Simulation summary

When scheelite-type BaMoO4 (I41/a) is calculated with r2SCANh (remark: the highest of several in any direction), the LO phonon frequency at Γ is 930 cm-1.
When rock salt EuS is calculated with RPBE (remark: the same as its TO mode, since it is a metal in this method), the LO phonon frequency at Γ is 175 cm-1. In the lab, EuS (Fm-3m) shows a zone-centre LO phonon of 266 cm⁻¹ (300 K).
We ran r2SCAN+D3 on K3SbS4 (Cmc21) (remark: the highest of several in any direction) and found that its LO phonon frequency at Γ is 390 cm-1.
When tetragonal BiOBr (P4/nmm, no. 129) is calculated with r2SCAN+D4 (remark: the highest of several in any direction), the LO phonon frequency at Γ is 525 cm-1.